crystal & space group & method & remark & formation energy [eV/atom] \\
\hline
HfSe2 & P21/c & DFT (PBEsol) & - & -1.2 \\
Ag5Pt3 & R-3m & OFR2 & - & 0.0 \\
Sr2CP2ClBr & Cm & DFT (r2SCAN) & - & -1.3 \\
TiCdGa2 & P4/mmm & MS2 & doubtful: it includes the strain energy of another functional's geometry & -0.3 \\
ZrTi3Ag2Cu2 & I4mm & RPA@r2SCAN & - & -0.1 \\
WTiTa2C3 & R3m & OFR2 & doubtful: it includes the strain energy of another functional's geometry & -0.6 \\
PbSiN2 & I-42d & r2SCAN+rVV10 & - & -0.5 \\
CuLa2CaSr & P4/mmm & MACE-MPA-0 (machine-learned potential) & - & 0.1 \\
LaP2O4I & P4/mmm & DFT (r2SCAN) & - & -1.5 \\
CaBaLi2Sb2 & P-3m1 & DFT (PBEsol) & - & -1.0 \\
HfTa2V3C6 & P4mm & SCAN+rVV10 & doubtful: it includes the strain energy of another functional's geometry & -0.6 \\
ZnCuY & Cmcm & DFT-LDA & doubtful: it includes the strain energy of another functional's geometry & -0.3 \\
CaMg3Si2 & Pn-3m & DFT (PBEsol) & - & -0.2 \\
HfScBa2O6 & Fm-3m & DFT (PBEsol) & - & -3.2 \\
Pb4Zn2S3Se3 & C2/m & DFT (PBEsol) & - & -0.5 \\
PtTa4 & R-3m & hybrid DFT (HSE06) & - & -0.2 \\
InNaI4 & I-4 & DFT (r2SCAN) & - & -1.1 \\
HfMg2O4 & C2/m & DFT (PBEsol) & - & -3.1 \\
V2Nb2TiN5 & P3m1 & DFT (PBEsol) & - & -1.3 \\
In4TeSeS2 & R3m & vdW-DF3-opt2 & - & -0.5 \\
CsInF2Cl2 & P4/mmm & PET-MAD-S 1.6 (machine-learned potential) & - & -2.4 \\
HfTiWN3 & I4mm & r2SCAN+SOC & - & -1.2 \\
Co8N & Fm-3m & optB86b-vdW & doubtful: it includes the strain energy of another functional's geometry & 0.0 \\
Mn4SSeTe2 & R3m & DFT (r2SCAN) & - & -0.7 \\
Cd3MgS3Te & Pmn21 & DFT (PBEsol) & - & -0.7 \\
Rh5Mo3 & Amm2 & MACE-MPA-0 (machine-learned potential) & - & -0.2 \\
MgZrIrGa & F-43m & DFT-LDA & - & -0.6 \\
Mo2AsP & Imm2 & LAK & - & -0.4 \\
PtV2 & Fmmm & rev-vdW-DF2 & - & -0.3 \\
PdV & P4/nmm & PET-OMat-S (machine-learned potential) & - & -0.2 \\
CuZnIrTi & F-43m & PET-OMAD-S (machine-learned potential) & - & -0.3 \\
Li2KAsBr6 & R-3 & DFT (PBEsol) & - & -1.3 \\